DFT results

## beta-NNb2 (P-31m)
PBEsol results
average DOS within approximately ±0.4 eV of the Fermi level: 0.416 states/eV per atom

## Bi2S3 (R-3m), nanosheet, 2-layer-thick film
rev-vdW-DF2 results
E_vac − E_CBM: 5.55 eV

## GePdPtSi (Pmn21), (100) surface plane, slab thickness = 7.2 Å
LDA results
average DOS within approximately ±0.2 eV of the Fermi level: 0.398 states/eV per atom

## Ge5Si5Sn4 (P1), neutral Li at an interstitial site (Li_i), 28-atom supercell
PBEsol results
remark: doubtful
average DOS within approximately ±0.4 eV of the Fermi level: 0.162 states/eV per atom